Computed values

amorphous InGaZnO4, 24 Zn atoms, defect-free, quenched sample 3; r2SCAN (remark: not checked against measurements; a learned potential made the glass); standard deviation over atoms of the initial-state Zn 1s shift 0.24 eV; lowest initial-state Zn 1s binding-energy shift (relative to their mean) -0.54 eV; highest initial-state Zn 1s binding-energy shift (relative to their mean) 0.46 eV
amorphous InGaZnO_x (In/Ga/Zn molar ratio 5/1/3), 24 Zn atoms, defect-free, quenched sample 3; r2SCAN (remark: not checked against measurements; a learned potential made the glass); standard deviation over atoms of the initial-state Zn 1s shift 0.21 eV; lowest initial-state Zn 1s binding-energy shift (relative to their mean) -0.42 eV; highest initial-state Zn 1s binding-energy shift (relative to their mean) 0.41 eV
amorphous In-Ga-Zn oxide (In:Ga:Zn = 2:1:1), 18 Zn atoms, defect-free, quenched sample 2; r2SCAN (remark: not checked against measurements; a learned potential made the glass); standard deviation over atoms of the initial-state Zn 1s shift 0.34 eV; lowest initial-state Zn 1s binding-energy shift (relative to their mean) -0.61 eV; highest initial-state Zn 1s binding-energy shift (relative to their mean) 0.85 eV